{"formula": "L12 Fe3Ni", "sg": "Pm-3m", "case": "(111) surface, 8.0 Å film", "xc": "r2SCAN", "electronic DOS in a window of about ±0.2 eV centered on the Fermi energy [states/eV per atom]": 0.956, "spin polarisation near the Fermi level [%]": -77.84, "max. atomic spin moment m_s [Bohr magnetons]": 2.931}
{"formula": "monoclinic BiCoZr₃ (100)", "sg": "No. 11", "case": "13.5 Å thick film", "xc": "HSEsol", "electronic DOS in a window of about ±0.2 eV centered on the Fermi energy [states/eV per atom]": 0.623}
{"formula": "rhombohedral Nb₂TaC₂", "sg": "No. 166", "xc": "rev-vdW-DF2", "electronic DOS in a window of about ±0.2 eV centered on the Fermi energy [states/eV per atom]": 0.379}
{"formula": "tetragonal NiPdFe₂ (100)", "sg": "No. 139", "case": "9.0 Å thick film", "xc": "HSEsol", "remark": "doubtful: the cells may be in different spin or electronic states, so their differences needn't come from the stated change", "electronic DOS in a window of about ±0.2 eV centered on the Fermi energy [states/eV per atom]": 0.315, "spin polarisation near the Fermi level [%]": -30.83}